Calculated properties

[DFT-PBEsol] MgO2 (Pa-3, cubic), point defect Pd_Mg, substitution level 1/16: calculated energy gap between occupied and unoccupied states = 0.935 eV
[DFT-PBEsol] Zr5Pb3S (P63/mcm): mean density of states in a window of roughly ±0.4 eV centred on EF = 0.553 states/eV per atom
[optPBE-vdW] Ta3W4Mo (P4/mmm), (110) surface, 11.3 Å film (remark: doubtful: it includes the strain energy of another functional's geometry): surface energy σ = 3.04 J/m^2
[HSEsol] BiIn2Ni8 (P4/mmm, tetragonal), point defect Au_Ni (site 2 of 3), substitution level 1/32: mean density of states in a window of roughly ±0.4 eV centred on EF = 0.515 states/eV per atom
[optPBE-vdW] Sc3SeS2 (Immm, orthorhombic): mean density of states in a window of roughly ±0.4 eV centred on EF = 0.585 states/eV per atom
[MACE-MPA-0 (machine-learned potential)] Au4InSi (P-1): formation enthalpy = -0.06 eV/atom
[DFT-HSE06] Sn3Pb3SeTe5 (110) surface (P2/m, monoclinic), film 7.7 angstroms in thickness: calculated Eg = 1.05 eV
[HSE12] Eu2CN2Cl2 (C2/m), (010) surface, 10.3 Å film: largest local magnetic moment (spin contribution) = 6.872 μ_B